Calculations on the second transition state in the aqueous cleavage of the Si-O bond of Si(OH)2-O in the ring Si(OH)2O(Si(OH)2O)3 (a cluster model of SiO2) by acid hydrolysis with H3O⁺ (3 further explicit waters, etchant at 1 mol/L, associative path; at this point: H transfer) with ωB97M-V/SMD//B3LYP-D4 yield a WBI of the Si–O bond to the leaving group of 0.45, a central Si atomic charge (IAO) of 1.89 e and a charge of the departing O atom in the intrinsic atomic orbital basis of -0.92 e.
Calculations on Si–C bond cleavage in the SiC or SiCO cluster model SiF3-CH2SiH3 by OH⁻ in aqueous solution (associative attack at 1 molar etchant, with 3 more water molecules included explicitly) with B3LYP-D4/C-PCM (remark: this method missed its lab check) yield a free energy rise between the two structures that determine the ωB97M-V barrier (25 °C) of 152.2 kJ mol⁻¹.
With r²SCAN, we obtain for a Ga atom (bonded to 4 O; 3.79 Å from the defect) at an O vacancy holding one H (charge -1; as H on metal; the missing O was bonded to 2 In, 1 Ga and 1 Zn; nearest metals Ga at 1.8 Å, Zn at 1.9 Å, In at 2.3 Å, In at 3.5 Å and In at 3.6 Å) in a-InGaZnO4 model prepared by cooling at 270 K/ps (remark: such values missed their lab check; a learned potential made the glass; metals trap two of the electrons, and in HSE06 such forms are almost never as stable as charge +1; includes a lasting rearrangement of the glass) a C_Q(⁷¹Ga) of 15.9 MHz and an asymmetry ηQ of the quadrupole coupling tensor of 0.84.
Calculations on La-doped m-ZrO2 (P21/c), 6.25 cat% La, with 1.56% compensating O vacancies (epitaxially strained to the (001) plane of the polar phase at +3% biaxial strain, in its own lowest-energy orientation, single Zr30La2O63 SQS) with LDA (remark: not checked against measurements) yield a shortest axis of the pseudocubic unit cell of 5.096 Å, a middle pseudocubic lattice parameter of 5.193 Å and a longest pseudocubic axis of 5.396 Å.
With HSE06 ΔSCF on r²SCAN geometries, we obtain for a pair made of a carbon-on-silicon antisite and a substitutional oxygen impurity at the carbon site in 4H-carborundum (4H polytype, charge +2, on the Si site with 4 C at 1.88 to 1.89 Å and the C site with 4 Si at 1.88 to 1.90 Å, atom: O with 3 Si at 1.84 Å, part of the defect) (remark: such values missed their lab check) an O 1s XPS chemical shift vs. O on the C site (q = +2) of -0.42 eV.
With LC-ωPBE-D3(BJ)/SMD//B3LYP-D4, we obtain for Sn-O bond breaking (Sn-oxo resist model cluster: Sn(CH3)(OH)2-OSn(OH)2CH3, reagent: HCl, solvent: water) (reactants plus 3 explicit H2O, preformed etchant complex conc. 1 M, incoming group attaches to the metal first) (remark: this method missed its lab check; includes the metal's uptake of water; the metal may hold too few waters; forms with a further bridge, which can be much lower, were left out) a ΔG(separated reactants → reactant complex) at 25 °C of -31.2 kJ mol⁻¹, a relative Gibbs energy of TS1 (Sn-Cl bond forming and H transfer, 25 °C, separated reactants taken as zero) of -3.3 kJ mol⁻¹, a G_rel of the intermediate after coordination of a new non-water ligand to the metal and before bond cleavage (25 °C, reference: separated reactants) of -64.5 kJ mol⁻¹ and a product-complex free energy at 25 °C, referenced to the free reactants of -49.6 kJ mol⁻¹.
Calculations on carbon displaced off-center from the silicon lattice site in W5Si3 (pentatungsten trisilicide) (space group I4/mcm, No. 140) (Si at the 8h position) with r²SCAN (remark: not checked against measurements) yield a formation energy relative to the most stable C site in the extreme W-rich limit, where a native defect has zero formation energy of 0.00 eV, a formation energy relative to the most stable C site in the extreme Si-rich limit, where a native defect has zero formation energy of 0.76 eV and an E_f − E_f,min for C sites at mid-range chemical potentials of 0.00 eV.
With harmonic transition-state theory on r²SCAN+rVV10//rev-vdW-DF2, we obtain for the reaction Mo((CH3)3CN)(N(CH3)2)* → Mo((CH3)3CN)* + N(CH3)2* on Si-terminated hexagonal MoSi2(10-11) (remark: the same calculation in rev-vdW-DF2 missed its lab check on barriers; the surface itself rearranges; no saddle, and the path may rise further) a log₁₀ of the forward rate constant kf (s⁻¹) at 200 °C of 3.7, a log₁₀ of the forward rate constant kf (s⁻¹) at 300 °C of 5.6, a log₁₀ of the forward rate constant kf (s⁻¹) at 400 °C of 6.9 and a log10 of the reverse rate constant in s⁻¹ at 300 °C, per site at unit coverages of 0.3.
With LAK on r²SCAN geometries, we obtain for a metal with a share of the trapped electrons at an O vacancy (charge 0) in amorphous In-Ga-Zn-O (In:Ga:Zn = 1:2:1) (remark: such values missed their lab check; a learned potential made the glass; some sites include a lasting rearrangement of the glass) a mean abs(C_Q) of ⁷¹Ga for 19 sites with Ga as that atom of 18.9 MHz, a minimum absolute ⁷¹Ga quadrupolar coupling constant C_Q among 19 sites where that atom is Ga of 6.7 MHz, a ⁷¹Ga nuclear quadrupole coupling constant C_Q (largest absolute value, 19 sites with Ga in that position) of 28.6 MHz and a 1σ scatter in the magnitude of C_Q(⁷¹Ga) over 19 sites occupied by Ga of 6.5 MHz.
With HSE06 on r²SCAN geometries, we obtain for a Ga atom (neighbours O at 1.80, 1.81 and 1.90 Å; nearest metal Ga at 3.03 Å; 1.95 Å from the defect) with the most spin in its sphere at an O vacancy (charge +1; the missing O was bonded to 2 In and 1 Ga; nearest metals Ga at 2.0 Å, In at 2.3 Å, In at 2.4 Å, Ga at 2.9 Å and In at 3.5 Å) in amorphous indium-gallium oxide (3:1 In:Ga) (remark: not checked against measurements; a learned potential made the glass; it may ionize in a larger cell; this method's Ga and In couplings were 30 to 70% too small in two measured radicals; the isotropic part lacks core polarization; this form is never the stable one in HSE06) an A_iso(⁶⁹Ga) of 1170 MHz, a ⁶⁹Ga hyperfine tensor eigenvalue closest to zero of 1129 MHz, a ⁶⁹Ga HFC tensor principal value of intermediate magnitude of 1130 MHz and a largest-magnitude principal component of the gallium-69 hyperfine interaction of 1251 MHz.
With rev-vdW-DF2//PBE0-D3(BJ), we obtain for the gas-phase reaction Mo((CH3)3CN)2(N(CH3)2)2 → Mo((CH3)3CN)2(CH3NCH2) + HN(CH3)2 (remark: not checked against measurements) a ΔrH(298 K) of 211.0 kJ mol⁻¹.
With r²SCAN+rVV10, we obtain for one palladium atom on a suspended hexagonal BN single layer with a four-atom nanopore centred on a missing N site, its three neighbours also missing (TS for passing through the sheet) (remark: the top is a crossing of two electronic states) a perpendicular distance from the mid-plane of the sheet of 0.00 Å, a net atomic charge of Pd from Bader analysis of 0.84 e, a Hirshfeld spin moment of Pd of 0.00 μB, a total magnetisation of 0 μB, a nearest-neighbor Pd–N distance of 1.91 Å and an energy required to deform the sheet of 1.11 eV.
With ωB97M-V//ωB97X-D3(BJ), we obtain for an intermediate species in the vapor-phase ligand exchange of CoCl2 with AlH3 producing CoHCl and AlH2Cl (quartet, with both the old and the new bonds) (remark: not checked against measurements) a ΔH_298 with respect to the isolated reactants of -143.3 kJ mol⁻¹.
With harmonic transition-state theory on r²SCAN+rVV10//rev-vdW-DF2, we obtain for the elementary step SiHN(CH3)2(ad) → N(CH3)2(ad) + SiH(ad) on TiSi(210) terminated by Si atoms (axis order b < c < a) (remark: the same calculation in rev-vdW-DF2 missed its lab check on barriers) a log₁₀ of the forward rate constant kf (s⁻¹) at 200 °C of 2.9, a log₁₀ of the forward rate constant kf (s⁻¹) at 300 °C of 4.8, a log₁₀ of the forward rate constant kf (s⁻¹) at 400 °C of 6.2 and a log10 of the reverse rate constant in s⁻¹ at 300 °C, per site at unit coverages of 10.0.
With ωB97X-D3(BJ), we obtain for the reactant complex of the gas-phase ligand exchange Ru(Me-amd)2(CO)2 + SiH2Cl2 → Ru(Me-amd)Cl(CO)2 + SiH2ClN(C(CH3)(NCH3))(CH3) (singlet; Me-amd: N,N'-dimethylacetamidinate) a r(Si–N) for the bond made in the reaction of 1.89 Å and a Mayer bond order of the new Si–N bond made by the reaction of 0.79.
With B3LYP-D4/C-PCM, we obtain for the fifth transition state in the aqueous cleavage of the Ge-O bond of Ge(OH)2F-OGe(OH)3 (a cluster model of GeO2) by HF (3 further explicit waters, etchant at 1 mol/L, associative path; at this point: H transfer) a Ge–O(leaving group) distance of 1.925 Å and a modulus of the imaginary frequency ωi of 499 1/cm.
With rev-vdW-DF2//r²SCAN+rVV10, we obtain for MoOCl4 adsorbed on a full inhibitor layer of butylphosphonic acid (bound by BuPO3H2 + OH* → PC4H10O3* + H2O; 5.4 per nm²), less one molecule per cell, on amorphous Al2O3 with 7.2 OH per nm² (1.11 nm² cell) (remark: not checked against measurements; includes a rearrangement of the surface; one patch of a glass that a learned potential made; the reference layer relaxed to a lower form; the slab has a lower form) an adsorption energy of the intact molecule, negative when bound of -0.82 eV.
With r²SCAN+rVV10, we obtain for a shorted capacitor of polar (Pca21) Hf0.5Zr0.5O2 (001) between Mo(110) electrodes (8 cation planes thick, ordered alloy, bcc Mo strained to fit the film, abrupt single-domain model, polarization counted from cubic fluorite, with 1 O removed for each outermost cation at its top interface, polarized away from the top interface, at the interface that the polarization points toward) (remark: not checked against measurements) a N_contacts/A for O(film)–Mo(electrode) of 11.4 per nm², a shortest O(film)–Mo(electrode) distance of 2.11 Å, an average O(film)–Mo(electrode) bond length of 2.18 Å, a N_contacts/A for Zr(film)–Mo(electrode) of 13.9 per nm², a shortest Zr(film)–Mo(electrode) distance of 2.80 Å and an average Zr(film)–Mo(electrode) bond length of 3.18 Å.
Calculations on the reaction Mo(CO)5* + H2 → Mo(CO)4(H2)* + CO on Cu2O(100) with 5.6 bridging OH per nm² (a model of copper's native oxide), carrying the product of Mo(CO)6 → Mo(CO)5* + CO (surface cell area 1.43 nm²) with optB88-vdW//r²SCAN+rVV10 (remark: not checked against measurements; a lower path may exist; the ligand could probably leave far faster unaided) yield an activation energy from the adsorbed state of 1.23 eV and a transition-state energy relative to the separated reactants of 1.13 eV.
Calculations on SiI2OCH(CH2N(CH3)2)(CH3)* → SiIOCH(CH2N(CH3)2)(CH3)* + I* on the Ni-terminated δ-Ni2Si(100) surface (b < a < c) with rev-vdW-DF2 (remark: not checked against measurements) yield a reaction energy E_rxn, non-interacting separate adsorbates of -0.48 eV.
With HSE06 on r²SCAN+rVV10 geometries, we obtain for Gd-doped polar orthorhombic ZrO2 (Pca2₁) with Gd on 6.25% of cation sites and charge-compensating vacancies on 1.56% of O sites (epitaxially strained to the (111) plane of the polar phase at -2% biaxial strain, in its own lowest-energy orientation, single Zr30Gd2O63 SQS) (remark: not checked against measurements; the best-oriented polar phase is strongly distorted; 4f levels left out) a computed band gap (counting any defect levels) of 5.35 eV.
Calculations on the gas-phase reaction HfPhCl3 → HfCl3 + Ph with a collision-limit estimate on ωB97M(2)//PBE0-D3(BJ) (remark: not checked against measurements) yield a log10 of the upper-bound first-order rate constant (s⁻¹) in the high-pressure limit at 200 °C of -22.5, a log10 of the upper-bound first-order rate constant (s⁻¹) in the high-pressure limit at 300 °C of -15.3 and a log10 of the upper-bound first-order rate constant (s⁻¹) in the high-pressure limit at 400 °C of -10.3.
With transition-state theory on HSE06-D3(BJ)//r²SCAN+rVV10, we obtain for the etch step (*O)Si(OH)3 + H2O(g) + H2O(g) → *OH + H2O(g) + Si(OH)4(g) (H2O breaking the last Si-O back bond, with a second H2O as the proton's relay; once the site has reacted with 1 H2O) on α-quartz SiO2(0001) with 9.7 geminal silanols per nm² (1.44 nm² cell) (remark: r2SCAN+rVV10 missed its lab check on barriers; a higher saddle may lie on the way; the products lie above the transition state) a log10 of the elementary-step rate constant in s⁻¹ from the adsorbed state at T = 25 °C of -26.6, a log10 of the elementary-step rate constant in s⁻¹ from the adsorbed state at T = 250 °C of -10.4 and a log10 of the elementary-step rate constant in s⁻¹ from the adsorbed state at T = 600 °C of -1.8.
Calculations on the gas-phase ligand exchange MoHCp(CO)3 + AlH3 → MoH2(CO)3 + AlH2Cp with transition-state theory with Eckart tunneling on ωB97M-V//ωB97X-D3(BJ) (remark: not checked against measurements; in ωB97M-V at 300 °C it's limited by the products' separation, so only an upper bound; a species has a lower, rearranged form) yield a log10 of the high-pressure-limit rate constant (cm³ molecule⁻¹ s⁻¹) at 100 °C of -41.6, a log10 of the high-pressure-limit rate constant (cm³ molecule⁻¹ s⁻¹) at 200 °C of -34.2, a log10 of the high-pressure-limit rate constant (cm³ molecule⁻¹ s⁻¹) at 300 °C of -29.4 and a log10 of the high-pressure-limit rate constant (cm³ molecule⁻¹ s⁻¹) at 400 °C of -26.0.